DFT results

Within rev-vdW-DF2, HgCdSTe (R3m) (+2% biaxial strain in the (0001) plane) is found to have a minimum optical phonon frequency ω_min at the Γ point (imaginary modes negative) of 16.23 cm^-1.
Within HSE06+D3(BJ), C10H4Br4N2 (Cc) (at 6 GPa) is found to have a minimum optical phonon frequency ω_min at the Γ point (imaginary modes negative) of 51.90 cm^-1.
Within EAM (force field), AgCu2 (Cmcm) is found to have a minimum optical phonon frequency ω_min at the Γ point (imaginary modes negative) of 56.71 cm^-1.
Within PET-OMat-S (machine-learned potential), Sr₄Ir₄Ga₂SiGe (#107) is found to have a minimum optical phonon frequency ω_min at the Γ point (imaginary modes negative) of 67.50 cm^-1.
Within rev-vdW-DF2, montroydite (HgO) is found to have a minimum optical phonon frequency ω_min at the Γ point (imaginary modes negative) of 36.13 cm^-1.
Within PET-OMat-S (machine-learned potential), Ca₂MnMoO₆ (#87) is found to have a minimum optical phonon frequency ω_min at the Γ point (imaginary modes negative) of -142.8 cm^-1.
Within Stillinger-Weber (force field), Hg₃Zn₂S₅ (#119) is found to have a minimum optical phonon frequency ω_min at the Γ point (imaginary modes negative) of 33.20 cm^-1.
CuTa₃Nb₂Ru₆ (#99) was studied in GGA-PBEsol, where its minimum optical phonon frequency ω_min at the Γ point (imaginary modes negative) equals 40.41 cm^-1.
Within MACE-MPA-0 (machine-learned potential), ScTiP₂ (#166) is found to have a minimum optical phonon frequency ω_min at the Γ point (imaginary modes negative) of 165.7 cm^-1.
Within GGA-PBEsol, Ti2Co3Al (R-3m) is found to have a minimum optical phonon frequency ω_min at the Γ point (imaginary modes negative) of 43.03 cm^-1.
Rb₂I₃BrF₂ (#107) was studied in GGA-PBEsol, where its minimum optical phonon frequency ω_min at the Γ point (imaginary modes negative) equals 29.92 cm^-1.
Ti4PdCu (Cmmm) was studied in PET-OMat-S (machine-learned potential), where its minimum optical phonon frequency ω_min at the Γ point (imaginary modes negative) equals 94.48 cm^-1.
Mg₂TaSe₃ (#164) was studied in LDA, where its minimum optical phonon frequency ω_min at the Γ point (imaginary modes negative) equals 81.41 cm^-1.
Ag₈Al (#139) was studied in EAM (force field), where its minimum optical phonon frequency ω_min at the Γ point (imaginary modes negative) equals 89.55 cm^-1.
When BaTiO3 (P4mm) is measured, the electronic permittivity is 5.76 (approximate, square of visible refractive index 2.4), the refractive index is 2.4 (perovskite) and the size of the birefringence is 0.07 (single crystal). Within GGA-PBEsol, tetragonal BaTiO₃ (#99) is found to have a minimum optical phonon frequency ω_min at the Γ point (imaginary modes negative) of -105.9 cm^-1, an orientationally averaged electronic relative permittivity εr,∞ of 6.285, an orientationally averaged refractive index in the long-wavelength limit of 2.507 and a refractive index difference ne − no of -0.135.
Within r2SCAN+D3(BJ), Sn₂VReS₈ (#44) is found to have a minimum optical phonon frequency ω_min at the Γ point (imaginary modes negative) of 29.77 cm^-1.
Within GGA-PBEsol, V₃NbMn₂ (#123) is found to have a minimum optical phonon frequency ω_min at the Γ point (imaginary modes negative) of 112.8 cm^-1.
MgYCu₂ (#225) was studied in GGA-PBEsol, where its minimum optical phonon frequency ω_min at the Γ point (imaginary modes negative) equals 83.74 cm^-1.
Within MACE-MPA-0+D3(BJ) (machine-learned potential), YLuCu₂Te₄ (#10) is found to have a minimum optical phonon frequency ω_min at the Γ point (imaginary modes negative) of 50.66 cm^-1.
Within GGA-PBEsol, LuYAsSb (#160) is found to have a minimum optical phonon frequency ω_min at the Γ point (imaginary modes negative) of 107.4 cm^-1.
Within GGA-PBEsol, Be₂STe (#26) is found to have a minimum optical phonon frequency ω_min at the Γ point (imaginary modes negative) of 71.37 cm^-1.
Within CHGNet 0.3.0 (machine-learned potential), UIr2Ge2 (I4/mmm) (remark: not the ground state) is found to have a minimum optical phonon frequency ω_min at the Γ point (imaginary modes negative) of 19.46 cm^-1.
Within MACE-MPA-0 (machine-learned potential), KNa₂AsO₄ (#121) is found to have a minimum optical phonon frequency ω_min at the Γ point (imaginary modes negative) of 85.09 cm^-1.
Cu₂NiSn (#123) was studied in CHGNet 0.3.0 (machine-learned potential), where its minimum optical phonon frequency ω_min at the Γ point (imaginary modes negative) equals 68.29 cm^-1.